DFT results

## hydrogen interstitial (H_i) in amorphous In-Zn oxide with In:Zn = 1:3, sample #4, 153 atoms
HISS results
remark: a learned potential made the glass; the activation energy is too high, to judge by measurements; the highest saddle's energy is only estimated
percolation threshold energy for long-range hopping above the most stable site, charge state +1: 1.24 eV